According to r2SCAN with spin–orbit coupling, In$_{3}$AgAs$_{2}$S$_{2}$ [P-4m2] (remark: The undoped crystal's own electrons and holes change the coefficient by 10 μV/K or more up to 10¹⁸ per cm³ at 300 K, up to 10¹⁹ at 600 K and up to 10²⁰ at 900 K, and the second set's often at heavier doping and lower temperature too. Those values, of which some even have their sign reversed, hang on the gap, and on giving electrons and holes the same relaxation time. r2SCAN usually makes a gap too narrow. HSE06 gives these bands a gap of 0.66 eV) has an intrinsic carrier concentration at 300 K of 4.9e+16 cm^-3, an intrinsic carrier concentration at 600 K of 1.2e+18 cm^-3 and an intrinsic carrier concentration at 900 K of 5e+18 cm^-3.

At the HSE06 with spin–orbit coupling level, 2H-MoSe$_{2}$ shows an intrinsic carrier concentration at 900 K of 3.4e+16 cm^-3.

At the HSE06 with spin–orbit coupling level, rocksalt InN [Fm-3m] shows an intrinsic carrier concentration at 600 K of 6.5e+15 cm^-3 and an intrinsic carrier concentration at 900 K of 2.5e+17 cm^-3.

At the r2SCAN with spin–orbit coupling level, SnGa$_{4}$Sb$_{2}$Se [I-42m] (remark: The undoped crystal's own electrons and holes change the coefficient by 10 μV/K or more up to 10¹⁹ per cm³ at 600 K and up to 10¹⁹ at 900 K, and the second set's often at heavier doping and lower temperature too. Those values, of which some even have their sign reversed, hang on the gap, and on giving electrons and holes the same relaxation time. r2SCAN usually makes a gap too narrow. HSE06 gives these bands a gap of 0.59 eV) shows an intrinsic carrier concentration at 300 K of 1.1e+16 cm^-3, an intrinsic carrier concentration at 600 K of 7.1e+17 cm^-3 and an intrinsic carrier concentration at 900 K of 4.4e+18 cm^-3.

At the r2SCAN with spin–orbit coupling level, FeOCl-type TiNBr (remark: The undoped crystal's own electrons and holes change the coefficient by 10 μV/K or more up to 10¹⁸ per cm³ at 900 K, and the second set's often at heavier doping and lower temperature too. Those values hang on the gap, and on giving electrons and holes the same relaxation time. r2SCAN usually makes a gap too narrow. HSE06 gives these bands a gap of 1.61 eV) shows an intrinsic carrier concentration at 600 K of 1.2e+16 cm^-3 and an intrinsic carrier concentration at 900 K of 3.6e+17 cm^-3.

At the r2SCAN with spin–orbit coupling level, YPSe$_{4}$ [P-1] shows an intrinsic carrier concentration at 900 K of 3.5e+16 cm^-3.

At the r2SCAN with spin–orbit coupling level, Sr$_{2}$Sb$_{2}$O$_{2}$Te$_{3}$ [C2/m] (remark: The undoped crystal's own electrons and holes change the coefficient by 10 μV/K or more up to 10¹⁹ per cm³ at 600 K and up to 10¹⁹ at 900 K, and the second set's often at heavier doping and lower temperature too. Those values hang on the gap, and on giving electrons and holes the same relaxation time. r2SCAN usually makes a gap too narrow. HSE06 gives these bands a gap of 0.53 eV) shows an intrinsic carrier concentration at 300 K of 2.2e+16 cm^-3, an intrinsic carrier concentration at 600 K of 1.6e+18 cm^-3 and an intrinsic carrier concentration at 900 K of 9.5e+18 cm^-3.

At the r2SCAN with spin–orbit coupling level, CuScTiS4 [Imma] (remark: The undoped crystal's own electrons and holes change the coefficient by 10 μV/K or more up to 10²⁰ per cm³ at 300 K, up to 10²⁰ at 600 K and up to 10²⁰ at 900 K, and the second set's often at heavier doping and lower temperature too. Those values hang on the overlap, and on giving electrons and holes the same relaxation time. r2SCAN can close a real gap. HSE06 gives these bands a gap of 0.34 eV) shows an intrinsic carrier concentration at 300 K of 2.3e+19 cm^-3, an intrinsic carrier concentration at 600 K of 6.5e+19 cm^-3 and an intrinsic carrier concentration at 900 K of 1.4e+20 cm^-3.

At the r2SCAN with spin–orbit coupling level, Sn$_{2}$Sb$_{2}$Te$_{5}$ [P-3m1] (remark: The undoped crystal's own electrons and holes change the coefficient by 10 μV/K or more up to 10¹⁸ per cm³ at 300 K, up to 10¹⁹ at 600 K and up to 10²⁰ at 900 K, and the second set's often at heavier doping and lower temperature too. Those values hang on the gap, and on giving electrons and holes the same relaxation time. r2SCAN usually makes a gap too narrow. HSE06 gives these bands a gap of 0.15 eV) shows an intrinsic carrier concentration at 300 K of 5.8e+17 cm^-3, an intrinsic carrier concentration at 600 K of 8.4e+18 cm^-3 and an intrinsic carrier concentration at 900 K of 3.1e+19 cm^-3.

At the r2SCAN with spin–orbit coupling level, WMoS4 [Amm2] (remark: The undoped crystal's own electrons and holes change the coefficient by 10 μV/K or more up to 10¹⁸ per cm³ at 900 K, and the second set's often at heavier doping and lower temperature too. Those values hang on the gap, and on giving electrons and holes the same relaxation time. r2SCAN usually makes a gap too narrow. HSE06 gives these bands a gap of 1.49 eV) shows an intrinsic carrier concentration at 600 K of 2.7e+15 cm^-3 and an intrinsic carrier concentration at 900 K of 1.9e+17 cm^-3.

According to HSE06 with spin–orbit coupling, Sb$_{4}$Te$_{3}$ [R-3m] has an intrinsic carrier concentration at 300 K of 3e+19 cm^-3, an intrinsic carrier concentration at 600 K of 4.4e+19 cm^-3 and an intrinsic carrier concentration at 900 K of 7.2e+19 cm^-3.

According to r2SCAN with spin–orbit coupling, SrZn2P2 [P-3m1] (remark: The undoped crystal's own electrons and holes change the coefficient by 10 μV/K or more up to 10¹⁸ per cm³ at 900 K, and the second set's often at heavier doping and lower temperature too. Those values hang on the gap, and on giving electrons and holes the same relaxation time. r2SCAN usually makes a gap too narrow. HSE06 gives these bands a gap of 1.45 eV) has an intrinsic carrier concentration at 600 K of 1.9e+15 cm^-3 and an intrinsic carrier concentration at 900 K of 1.3e+17 cm^-3.

According to HSE06 with spin–orbit coupling, omeiite (OsAs$_{2}$) [Pnnm] has an intrinsic carrier concentration at 600 K of 1.7e+15 cm^-3 and an intrinsic carrier concentration at 900 K of 1.7e+17 cm^-3.

According to r2SCAN with spin–orbit coupling, Ga2SbP [I-42d] (remark: The undoped crystal's own electrons and holes change the coefficient by 10 μV/K or more up to 10¹⁸ per cm³ at 900 K, and the second set's often at heavier doping and lower temperature too. Those values hang on the gap, and on giving electrons and holes the same relaxation time. r2SCAN usually makes a gap too narrow. HSE06 gives these bands a gap of 1.53 eV) has an intrinsic carrier concentration at 600 K of 6.7e+14 cm^-3 and an intrinsic carrier concentration at 900 K of 6.1e+16 cm^-3.

According to HSE06 with spin–orbit coupling, PdSnSe3 [C2/m] has an intrinsic carrier concentration at 900 K of 1.4e+16 cm^-3.

At the r2SCAN with spin–orbit coupling level, Bi$_{2}$PrLi$_{3}$ [P-3m1] (remark: The undoped crystal's own electrons and holes change the coefficient by 10 μV/K or more up to 10²⁰ per cm³ at 300 K, up to 10²⁰ at 600 K and up to 10²⁰ at 900 K, and the second set's often at heavier doping and lower temperature too. Those values, of which some even have their sign reversed, hang on the overlap, and on giving electrons and holes the same relaxation time. r2SCAN can close a real gap. In the DFT code and without spin-orbit coupling, HSE06 gives these bands no gap) shows an intrinsic carrier concentration at 300 K of 1.9e+20 cm^-3, an intrinsic carrier concentration at 600 K of 2.2e+20 cm^-3 and an intrinsic carrier concentration at 900 K of 2.7e+20 cm^-3.